DFT results

formula	space group	system	functional	remark	result
Co$_{4}$MnSc	F$\bar{4}$3m, #216	in the YMnCo$_{4}$ lattice	LDA+U+SOC	-	magnetic moment 1.50 μB/atom
SrCaPtAl	R3m	-	DFT-PBEsol	-	elastic stiffness constant C$_{13}$ 16.73 GPa; elastic stiffness constant C$_{33}$ 25.58 GPa; elastic stiffness constant C$_{44}$ 6.87 GPa; unscreened plasma energy averaged over polarisation directions 4.019 eV; ab-plane unscreened plasma frequency 4.236 eV; bare c-axis plasma frequency ω$_{p}$,c 3.544 eV
Pd2PtCu	P4/mmm	on the lattice of Pd2PtAu	DFT-r2SCAN	without LO-TO splitting	ω$_{max}$(Γ) 168 cm⁻¹
chalcopyrite MgSiP2	I-42d	+2.25% shear strain between [100] and [001]	DFT-PBEsol	without LO-TO splitting	ω$_{max}$(Γ) 482 cm⁻¹
Nb$_{2}$NiPt	Cmmm, #65	-	r2SCAN+rVV10	-	volume per atom 15.0 Å^3/atom
CrV$_{4}$	R$\bar{3}$m, #166	shear strain of +0.75% between the [11$\bar{2}$0] and [0001] directions	DFT-PBEsol	-	lowest zone-center optical phonon frequency (negative if imaginary) 219.6 cm⁻¹
AtBr3	Cmc21	-	rVV10	-	theoretical density 5.270 g/cm³; average nearest-neighbour interatomic distance 2.776 Å; lattice constant a 7.048 Å; b 9.382 Å; length of lattice vector c 8.571 Å; mean first-shell distance at the Br site 2.879 Å
AsAuKNa	Ama2, #40	-	HSEsol+SOC	-	calculated band gap 1.15 eV